First-principles data

Q: What does DFT-HSE06 give for a Si vacancy decorated with 4 H atoms near the interface of Si3N4 on Si(001) (d_int = 1.2 Å (in Si, from interface #1)) (remark: one site in one model; includes a wider rearrangement of the stack; its rebonding leaves an atom further out short of a bond; not checked against measurements)?
A: The binding energy (positive if bound) relative to 4 separate atoms of interstitial H 8.5 Å into the Si (Fermi level at the VBM of Si) is 5.23 eV.